Computed values

r2SCAN+D3(BJ) run on C6H18N8O6S2 (space group P-1) finished: heat of formation = -0.56 eV per atom